VZn2Al (space group P4/mmm), -2% biaxial strain in the (100) plane by LDA => average DOS within approximately ±0.2 eV of the Fermi level 0.311 states/eV per atom, Fermi velocity averaged over the Fermi surface 4.622 10⁵ m/s, total energy per atom referenced to zero strain 9.708 meV per atom, avg. in-plane stress (+ = tension) -6.262 GPa
orthorhombic HfWO4 (space group Cmmm, no. 65), +2.4% biaxial strain parallel to (001), zero out-of-plane strain by LDA => average DOS within approximately ±0.2 eV of the Fermi level 0.796 states/eV per atom
monoclinic Al3Cu (space group C2/m, no. 12) by LAK => average DOS within approximately ±0.2 eV of the Fermi level 0.331 states/eV per atom, Fermi velocity averaged over the Fermi surface 11.49 10⁵ m/s
Pt2CuAu (space group Fm-3m) by LDA => average DOS within approximately ±0.2 eV of the Fermi level 0.912 states/eV per atom, Fermi velocity averaged over the Fermi surface 3.196 10⁵ m/s
hexagonal HfCdRb2S4 (space group P-6m2, no. 187), at the lattice parameters of Rb2CdHfSe4 by SCAN (remark: doubtful: the average over energy may be far from the value at the Fermi level itself, and can even change the other way) => average DOS within approximately ±0.2 eV of the Fermi level 0.435 states/eV per atom
monoclinic HfZrCN (space group Cm, no. 8) by LAK => average DOS within approximately ±0.2 eV of the Fermi level 0.220 states/eV per atom
WSi (space group Cmmm) by LDA => average DOS within approximately ±0.2 eV of the Fermi level 0.571 states/eV per atom, Fermi velocity averaged over the Fermi surface 8.221 10⁵ m/s
orthorhombic InTlAsBr (space group Fmmm, no. 69), +3% biaxial strain parallel to (001), zero out-of-plane strain by PBE (remark: doubtful) => average DOS within approximately ±0.2 eV of the Fermi level 0.138 states/eV per atom